Simulation summary

| crystal | space group | case | method | remark | result |
|---|---|---|---|---|---|
| Al2PAs | R3m, no. 160 | uniaxial ε_[0001] = +3%, ε_⊥ = 0 | HSE06@PBE | - | computed minimum direct band gap 2.844 eV |
| Cd2SSe | Amm2, no. 38 | - | LDA | doubtful: it includes the strain energy of another functional's geometry | E_form -0.38 eV/atom |
| GeSb2Te4 | - | sheet, +4% uniaxial strain along a shortest lattice vector | GGA-PBE | doubtful | E_vac − E_CBM 4.55 eV |
| SnAl2SrO6 | P4/mmm, no. 123 | - | MACE-MPA-0 (machine-learned potential) | - | atomic volume 10.9 Å³/atom |
| Cr2YLaO6 | R3, no. 146 | under an applied pressure of 5 GPa | GGA-PBE | - | lattice parameter along the a axis 5.463 Å; lattice constant c 13.07 Å; mass density 6.308 g cm⁻³; average nearest-neighbor distance 2.029 Å; minimum first-shell distance around Y 2.246 Å; longest center-to-vertex distance in the Y coordination polyhedron 2.480 Å |
| In2NAs | P-4m2, no. 115 | - | MACE-MPA-0 (machine-learned potential) | - | atomic volume 21.8 Å³/atom |
| Al3Ga4P7 | Cm, no. 8 | at the lattice parameters of Ga4Al3As7 | GGA-PBEsol | - | average nearest-neighbor distance 2.454 Å; average distance from the P site to its 4 nearest neighbors 2.456 Å |
| Nb2Ta2TiN5 | R3m, no. 160 | under an applied pressure of 8 GPa | revPBE | - | electronic density of states near the Fermi level (within about 0.2 eV) 0.443 states/eV per atom |